{"compound": "(001) Ti surface", "space_group": "No. 225", "system": "4.1 Å slab", "expt.": "Ti (phase not stated): mean surface energy = 1.7 J/m² (high temperature, printed temperature unit doubtful)", "method": "MEAM (force field)", "surface energy γ [J/m²]": 2.38}
{"compound": "TaWMo", "space_group": "P3m1", "system": "(11-20) surface, 9.1 Å film", "method": "DFT (PBE)", "surface energy γ [J/m²]": 2.88}
{"compound": "(010) TaAsP surface", "space_group": "No. 12", "system": "6.7 Å slab", "method": "MACE-MPA-0 (machine-learned potential)", "surface energy γ [J/m²]": 1.59}
{"compound": "Pd2Si", "space_group": "P-62m", "system": "(10-10) surface, 11.2 Å film", "method": "DFT (PBEsol)", "surface energy γ [J/m²]": 1.72}
{"compound": "(110) cubic GaN surface", "system": "9.5 Å slab", "method": "DFT (PBE)", "remark": "doubtful: it includes the strain energy of another functional's geometry", "surface energy γ [J/m²]": 1.90}
{"compound": "(11-20) HgZnSSe surface", "space_group": "No. 156", "system": "8.0 Å slab", "method": "PET-OMAD-S (machine-learned potential)", "surface energy γ [J/m²]": 0.15}
{"compound": "(11-20) MnNbAs2 surface", "space_group": "No. 164", "system": "6.8 Å slab", "method": "MACE-MPA-0 (machine-learned potential)", "surface energy γ [J/m²]": 1.22}
{"compound": "(100) BCT-ZnO surface", "system": "11.0 Å slab", "method": "PET-MAD-S 1.6 (machine-learned potential)", "surface energy γ [J/m²]": 0.76}